DFT results

Compound; Symmetry; System; Theory; Mean nearest-neighbour (NN) spacing [Å]; Distance between the top and bottom atomic planes of the slab [Å]; Shortest nearest-neighbor distance [Å]
monoclinic Hf2NiSi2 (010); C2/m; 5.8 Å thin film; r2SCAN meta-GGA; 2.443; 4.229; 2.166
B20 manganese monosilicide (001); P2_13; 6.7 Å thin film; DFT (PBEsol); 2.325; 5.264; 2.305
trigonal AuIn2Ni (11-20); P-3m1; 4.2 Å thin film; r2SCAN meta-GGA; 2.562; 2.087; 2.548
tetragonal Br2ORb4 (100); I4/mmm; 5.4 Å thin film; HSE06 hybrid DFT; 2.883; 3.226; 2.591
rhombohedral InNiO3 (11-20); R3c; 10.4 Å thin film; r2SCAN meta-GGA; 1.931; 9.456; 1.852
V10Mo; C2/m; (100) surface, 15.9 Å film; r2SCAN meta-GGA; 2.470; 15.09; 2.258
MgSnBi2; I-42d; (110) surface, 11.9 Å film; r2SCAN meta-GGA; 2.880; 10.54; 2.809
Au4Ag3Al; P4/mmm; (110) surface, 4.2 Å film; r2SCAN meta-GGA; 2.748; 2.407; 2.600
Y4CoAg; C2/c; (100) surface, 12.2 Å film; DFT (PBEsol); 2.740; 10.63; 2.576
rhombohedral Au6GaZn8 (10-11); R-3; 11.9 Å thin film; r2SCAN meta-GGA; 2.558; 10.23; 2.513
trigonal CaSi2SrZn2 (11-20); P-3m1; 4.2 Å thin film; r2SCAN meta-GGA; 2.637; 3.719; 2.409
hexagonal Ga3Ge2La3Pd (10-10); P-62m; 6.3 Å thin film; r2SCAN meta-GGA; 2.743; 5.122; 2.602